First-principles data

Q: What does PET-OMAD-S (machine-learned potential) give for cubic Ag₇Li in Fm3̄m (in the LiPt₇ lattice)?
A: The incompressibility is 175 GPa.

Q: What does EAM (force field) give for tetragonal Pt₂Co₂Fe in I4/mmm (remark: doubtful: it relaxed to a cell whose proportions differ from the given one's by over 8%)?
A: The incompressibility is 230 GPa.

Task: estimate the PET-OMat-S (machine-learned potential) result for β-HgS in F-43m (on the lattice of CdS).
Answer: incompressibility 58 GPa
In experiments on unstrained HgS (cinnabar), the bulk modulus is 19.4 GPa (isothermal, powder XRD).

Q: What does GGA-PBEsol give for trigonal Al₂ScLaO₆ in P3̄m1?
A: The incompressibility is 176 GPa.

Task: estimate the GGA-PBEsol result for NiSi2 in Fm-3m.
Answer: incompressibility 159 GPa

Task: estimate the LDA result for trigonal GeSb₂O₆ in P3̄1m.
Answer: incompressibility 114 GPa

Q: What does Stillinger-Weber (force field) give for Hg5ZnSSe5 in Pm?
A: The incompressibility is 57 GPa.

Task: estimate the SevenNet-0 (machine-learned potential) result for monoclinic AuSc₂NaO₄ in C2/m.
Answer: incompressibility 116 GPa

Q: What does GGA-PBEsol give for cubic Ta in Im3̄m?
A: The incompressibility is 209 GPa.
In experiments on it, the bulk modulus is 193 GPa.

Task: estimate the PBE+D3(BJ) result for tetragonal GeS₂ in P4₂/nmc.
Answer: incompressibility 34 GPa
When GeS2 (amorphous) is measured, the bulk modulus is 13.5 GPa.

Task: estimate the PET-OMat-S (machine-learned potential) result for monoclinic TaZrSi₂ in P2₁/m.
Answer: incompressibility 167 GPa

Q: What does GGA-PBE give for wurtzite InSb in P6₃mc?
A: The incompressibility is 37 GPa.
In experiments on InSb (F-43m), the bulk modulus is 46.6 GPa (293 K).